{"compound": "orthorhombic RbSr2TaO5(010)", "space_group": "Immm, No. 71", "system": "6.2 Å slab", "method": "HSE03+SOC", "conduction band minimum below the vacuum level [eV]": 2.3}
{"compound": "SrS3", "system": "(100)-cut slab, around 13 Å in thickness", "method": "BEEF-vdW", "conduction band minimum below the vacuum level [eV]": 4.2}